{"formula": "Ir(111) (clean surface)", "case": "surface Ir atom (bonded to 9 Ir, and to Ti of the adsorbate; 0.1 Å above the adsorbate-free surface's top heavy atom; one of 2 alike) beside the adsorbed product of the step Ti(NMe2)3* → Ti(NMe2)2* + NMe2* (earlier: Ti(NMe2)4 dissociates at its bond to NMe2), surface concentration Γ = 0.98 nm⁻²", "xc": "r²SCAN ΔSCF on r²SCAN+rVV10 geometries", "remark": "its lab check passed, but had no case like this; the product may have lower forms", "Ir 4f7/2 binding energy (referenced to the Fermi level, calibrated to one measured line) [eV]": 60.34, "ΔBE(Ir 4f7/2) vs. the substrate peak [eV]": -0.47, "initial-state part of BE(Ir 4f7/2) − BE(substrate Ir 4f7/2) [eV]": -0.58, "screening component of the substrate-referenced iridium 4f7/2 binding-energy shift [eV]": 0.11}